Simulation summary

Q: What does BLYP give for In2Te3(10-11) surface (R-3c) (9.2 Å thin film)?
A: The ionisation energy is 5.14 eV.

Task: estimate the MS-PBEl result for the (10-10) surface of wurtzite CdO (P63mc) (12.6 Å film).
Answer: ionisation energy 5.26 eV

Q: What does MS0 give for the (010) surface of BiAlTe3 (P21/m) (8.3 Å film)?
A: The ionisation energy is 5.30 eV.

Q: What does HSE06 give for BaCaZnP2(100) surface (Cmc21) (8.3 Å thin film)?
A: The ionisation energy is 3.76 eV.

Q: What does r2SCAN give for the (010) surface of CdZnS2 (Pna21) (11.9 Å film)?
A: The ionisation energy is 6.36 eV.

Q: What does PBEsol give for CdS(11-20) surface (R3m) (4.1 Å thin film)?
A: The ionisation energy is 6.08 eV.
As measured, CdS (phase not stated) has an ionisation energy of 7.26 eV (photothreshold).

Task: estimate the HSEsol result for a neutral missing Se atom (next to 2 Sb and 1 Sc) in a sheet of ScSbSe2Te (supercell of 30 atoms) (remark: doubtful).
Answer: ionisation energy 4.62 eV

Task: estimate the r2SCAN result for ordered In0.2Ga0.8P0.2As0.8(010) surface (Imm2) (8.1 Å thin film).
Answer: ionisation energy 5.15 eV

Q: What does PBEsol give for the (010) surface of In3GaPSb3 (Cm) (11.1 Å film)?
A: The ionisation energy is 4.70 eV.

Task: estimate the MVS result for the (010) surface of SmNbO4 (C2/c) (5.5 Å film).
Answer: ionisation energy 7.19 eV

Task: estimate the rMS-RPBEl result for Pb2SnS3(010) surface (Pmmn) (18.6 Å thin film).
Answer: ionisation energy 4.07 eV

Q: What does HSE06 give for GeSi6C(11-20) surface (R3m) (7.4 Å thin film)?
A: The ionisation energy is 5.17 eV.